Simulation summary

With LDA, we obtain for GeSi11 (space group Cm) (remark: doubtful) a mean electron mass of 0.26 electron masses.

With rev-vdW-DF2, we obtain for trigonal Ge₂Sc₂Te₅ (space group P3̄m1) a mean electron mass of 0.46 electron masses.

With r2SCAN+D3(BJ), we obtain for RuO4 (space group C2/c) a mean electron mass of 2.37 electron masses.

Calculations on trigonal ordered WS₀.₇₅Se₁.₂₅ (space group P3m1) (biaxially strained by +2% in the (0001) plane, cell otherwise fixed) with LDA yield a mean electron mass of 0.48 electron masses.

With PBEsol+D3(BJ), we obtain for rhombohedral AsAlO₃ (space group R3m) (at a pressure of 1.5 GPa) a mean electron mass of 0.65 electron masses.

With r2SCAN+D4, we obtain for alpha-Bi₂SeO₅ (space group Aem2) (-1.5% isotropic strain within the (100) plane) a mean electron mass of 0.72 electron masses.

Calculations on trigonal ordered Mg₀.₅Zn₀.₅S₀.₅Se₀.₅ (space group P3m1) (at a pressure of 3 GPa) with GLLB-SC yield a mean electron mass of 0.22 electron masses.

With PBE+rVV10L, we obtain for tetragonal MgNaKF₄ (space group I4mm) (-1.2% isotropic strain within the (001) plane) a mean electron mass of 0.57 electron masses.

With PBEsol, we obtain for orthorhombic ordered Mg₀.₅Cd₀.₅GaAlO₄ (space group Imm2) (-1% uniaxial deformation along [100]) a mean electron mass of 0.29 electron masses.

Calculations on tetragonal yttrium niobate (YNbO₄) (space group P4̄m2) with optB88-vdW (remark: doubtful) yield a mean electron mass of 0.62 electron masses.

Calculations on SnSi3Se8 (space group P-4) with LDA yield a mean electron mass of 0.29 electron masses.

With LDA, we obtain for Pb2TiSnO6 (space group P4/mmm) (remark: doubtful) a mean electron mass of 0.67 electron masses.